Calculated properties

According to MS0, YIrAs (I4_1md) has a ΔHf of -1.02 eV atom⁻¹.
According to rMS-RPBEl, Ta2Zr2In2AlGa (P4mm) (3 + 3 superlattice) (remark: doubtful: it includes the strain energy of another functional's geometry) has a ΔHf of -0.23 eV atom⁻¹.
At the DFT-r2SCAN level, W2B (I4/mcm) shows a ΔHf of -0.27 eV atom⁻¹. Measurements on it find a formation enthalpy of -0.301 eV/atom (single crystal).
At the PBEsol+D3(BJ) level, AlSb (P42/mnm) shows a ΔHf of 0.07 eV atom⁻¹. Experiment gives AlSb (zincblende, F-43m) a formation enthalpy of -50.4 kJ/mol (298.15 K).
At the MS-PBEl level, WAs (Pnma) shows a ΔHf of 0.03 eV atom⁻¹.
At the PET-MAD-S 1.6+D3(BJ) (machine-learned potential) level, ZrCl2Br2 (P2/c) shows a ΔHf of -2.00 eV atom⁻¹.
At the MACE-MPA-0 (machine-learned potential) level, ordered Ni2Ge0.5Si0.5 (P4/mmm) shows a ΔHf of -0.29 eV atom⁻¹.
According to rSCAN, CuPN2 (I-42d) (remark: doubtful: it includes the strain energy of another functional's geometry) has a ΔHf of -0.23 eV atom⁻¹.
According to PET-OMat-S (machine-learned potential), AgAlS2 (P3m1) has a ΔHf of -0.69 eV atom⁻¹.
According to DFT-HSE06, ordered YSn0.5Ge0.5 (C2/m) (4 + 4 superlattice) has a ΔHf of -0.92 eV atom⁻¹.
According to DFT-HSE06, Ni2PdPtSi2 (P4mm) (1 + 1 superlattice) has a ΔHf of -0.78 eV atom⁻¹.
According to SOGGA, Ti2MgZnGa2 (P-6m2) (1 + 1 superlattice) has a ΔHf of -0.27 eV atom⁻¹.
At the PET-OMAD-S (machine-learned potential) level, VZnAlGa (I-4m2) (3 + 3 superlattice) shows a ΔHf of -0.17 eV atom⁻¹.
At the r2SCAN+D3(BJ) level, MgAgP (P4/nmm) shows a ΔHf of -0.35 eV atom⁻¹.
At the optPBE-vdW level, Sc2Ti2GaGe (P4/nmm) (2 + 2 superlattice) (remark: doubtful: it includes the strain energy of another functional's geometry) shows a ΔHf of -0.58 eV atom⁻¹.
At the DFT-r2SCAN level, CrMoP2 (P-6m2) (4 + 4 superlattice) shows a ΔHf of -0.52 eV atom⁻¹.
According to DFT-r2SCAN, Ti2AlO (P63/mmc) has a ΔHf of -1.61 eV atom⁻¹.
According to PET-OMat-S (machine-learned potential), Ta4ReWMnCr (Pm) (2 + 2 superlattice) has a ΔHf of -0.20 eV atom⁻¹.
According to RPA@r2SCAN, HgAsP (R3m) (remark: doubtful: it includes the strain energy of another functional's geometry) has a ΔHf of 0.05 eV atom⁻¹.
According to vdW-DF3-opt1, HfZrAl3 (Cc) (2 + 2 superlattice) (remark: doubtful: it includes the strain energy of another functional's geometry) has a ΔHf of -0.48 eV atom⁻¹.
At the DFT-r2SCAN level, Co2CuAl2 (I4mm) shows a ΔHf of -0.30 eV atom⁻¹.
According to DFT-HSE06, 2H-CuAlO2 (P6_3/mmc) has a ΔHf of -2.19 eV atom⁻¹.
According to DFT-PBEsol, YCoFeGe2 (I-4m2) has a ΔHf of -0.62 eV atom⁻¹.
At the SevenNet-l3i5 (machine-learned potential) level, CoIr2PdGe4 (Pm) shows a ΔHf of -0.34 eV atom⁻¹.